First-principles data

decomposition of surface-bound SiH$_2$Cl to surface-bound SiHCl and hydrogen adatom on Cu(111)
functional: optB88-vdW//rev-vdW-DF2
remark: not checked against measurements
ΔE of reaction with adsorbates at infinite separation: 0.10 eV

reaction Zn(iPr-amd)(C2H5)* → Zn(C2H5)* + iPr-amd* on Co(0001), iPr-amd: N,N'-diisopropylacetamidinate
functional: r²SCAN+rVV10//rev-vdW-DF2
remark: this method puts whole depositions too far uphill
ΔE of reaction with adsorbates at infinite separation: -0.32 eV

the reaction H2* + Cl* → HCl* + H* on Al/Sc-terminated Al3Sc(111)
functional: RPBE//rev-vdW-DF2
remark: not checked against measurements
ΔE of reaction with adsorbates at infinite separation: 1.09 eV

F-covered W(110) (3.5 F atoms per nm² on the terrace), etch step *WO2 + *F → WO2F(g) (the W is an adatom, and takes F from the terrace), in-plane supercell area: 1.13 nm2
functional: rev-vdW-DF2//r²SCAN+rVV10
remark: not checked against measurements; the open-shell product is less sure
reaction energy including product desorption: 4.99 eV
energy change on desorption of the gaseous product: 5.20 eV

the reaction Mo(CH3NCH2)* → Mo* + CH3NCH2* on Mo/N-terminated β-Mo2N(001)
functional: RPBE//rev-vdW-DF2
remark: this method puts whole depositions too far uphill
ΔE of reaction with adsorbates at infinite separation: 0.14 eV

H-covered Ge(001)-2×1, reaction H* + H* → H2(g) (recombinative desorption) with one atom from each of two neighbouring top atoms that aren't dimerised (GeH-H and SnH-H), 2.56 nm² cell
functional: rev-vdW-DF2//r²SCAN+rVV10
remark: not checked against measurements
ΔE$_{rxn}$ (separated products): -0.34 eV
reaction energy with products still adsorbed: -0.37 eV
ΔE$_{des}$ of the gaseous product: 0.04 eV

decomposition of surface-bound SiH$_2$F to surface-bound SiHF and hydrogen adatom on Mo(110)
functional: r²SCAN+rVV10//rev-vdW-DF2
remark: not checked against measurements
ΔE of reaction with adsorbates at infinite separation: -0.41 eV

surface reaction CF$_3$C(O)CO_ads → CF$_3$CO_ads + CO_ads over Rh(211)
functional: r²SCAN+rVV10//rev-vdW-DF2
remark: not checked against measurements; the slab's lower magnetic state isn't used
ΔE of reaction with adsorbates at infinite separation: -1.07 eV

the reaction CC(O)O* → CO2* + C* on Ir(211)
functional: rev-vdW-DF2
remark: not checked against measurements
ΔE of reaction with adsorbates at infinite separation: -0.03 eV

clean Si(001)-(2×1) with a top layer of Ge, reaction Bi (second layer) + Ge (top layer) → Bi (top layer) + Ge (second layer) (direct exchange between the top two layers; the two bonded atoms swap places directly, with no adatom or vacancy to help), 2.36 nm² simulation cell
functional: HSE06-D3(BJ)//r²SCAN+rVV10
remark: not checked against measurements
ΔE$_{rxn}$: -1.08 eV

a-SiO$_2$ slab with 4.1 surface OH per nm², reaction WF6 → WF5* + F* at a full inhibitor layer of (dimethylamino)trimethylsilane (bound by SiMe3(NMe2) + H* → SiC3H9* + C2H7N; 2.8 per nm²), less one molecule per cell,, 1.45 nm² periodic slab model
functional: rev-vdW-DF2//r²SCAN+rVV10
remark: not checked against measurements; one patch of a glass that a learned potential made; the slab has a lower form
ΔE, separated reactants → adsorbed products: -0.41 eV

Cl/Si(001)-(2×1) with ε∥ = +3.0%, reaction Sn (second layer) + Si (top layer) → Sn (top layer) + Si (second layer) (direct exchange between the top two layers; the two bonded atoms swap places directly, with no adatom or vacancy to help), 2.51 nm² simulation cell
functional: HSE06-D3(BJ)//r²SCAN+rVV10
remark: not checked against measurements
ΔE$_{rxn}$: 0.13 eV